Within HSE06, the (La$_{\mathrm{Hf}}$–La$_{\mathrm{Zr}}$) defect complex in ordered Hf$_{0.5}$Zr$_{0.5}$O$_2$ [Pc, no. 7] (ordered phase of the alloy, minimum-energy defect configuration at each q) (remark: the pair may not be bound; not checked against measurements) is found to have a lowest eigenvalue of the elastic dipole tensor in charge state -2, with the Fermi level at the VBM (positive for lattice expansion) of 30.9 eV, an intermediate principal value of the elastic dipole tensor (positive = expansive) for charge state -2, Fermi level at the VBM of 37.2 eV and a largest elastic dipole eigenvalue at charge -2, Fermi energy at the valence-band maximum (positive if the lattice expands) of 51.4 eV.

Within harmonic transition-state theory on optB88-vdW//rev-vdW-DF2, Al(N(CH$_3$)$_2$)2(C5H5)_ads → Al(N(CH$_3$)$_2$)(C5H5)_ads + N(CH$_3$)$_2$_ads on the Al-terminated Ni$_2$Al$_3$ (10$\bar{1}$1) surface (remark: the same calculation in rev-vdW-DF2 missed its lab check on barriers) is found to have a log10 of the reverse reaction rate per site in s⁻¹ at unit coverages and 300 °C of 2.7 and a log10 of the reactive sticking coefficient at 300 °C of 0.0.

An O atom (of a hydroxyl; neighbours Zn at 2.01 Å (which has 4 O), Ga at 2.03 Å (5 O), Zn at 2.12 Å (4 O); H at 0.992 Å; 0.99 Å from the defect) at interstitial H (charge +1; as a hydroxyl; nearest metals Ga at 2.4 Å, Zn at 2.4 Å, Zn at 2.6 Å, In at 2.6 Å and In at 2.7 Å) in amorphous oxide with a metal composition of In:Ga:Zn = 3:2:1 was studied in r²SCAN (remark: not checked against measurements; a learned potential made the glass; without the cell's charged background, about 0.2 eV higher per unit of positive charge; with the core hole its sign may differ), where its O 1s XPS binding energy shift (initial-state approximation) referenced to the mean of all O sites in the defect-free film equals 0.32 eV and its initial-state ΔBE(O 1s) vs. the same atom without the defect equals 0.89 eV.

gas-phase CH₃OH activation by RuCl₂(CO)₂ through oxidative addition to yield RuH(CH₃O)Cl₂(CO)₂ was studied in transition-state theory with Eckart tunneling on PW6B95-D3(BJ)//ωB97X-D3(BJ) (remark: the same calculation in ωB97M-V missed its lab check on rates; may be far slower at low pressure; the pair may be trapped as a complex), where its log₁₀[k$_∞$(100 °C)/(cm³ molec⁻¹ s⁻¹)] equals -33.1, its log₁₀[k$_∞$(200 °C)/(cm³ molec⁻¹ s⁻¹)] equals -29.2, its log₁₀[k$_∞$(300 °C)/(cm³ molec⁻¹ s⁻¹)] equals -26.5 and its log₁₀[k$_∞$(400 °C)/(cm³ molec⁻¹ s⁻¹)] equals -24.6.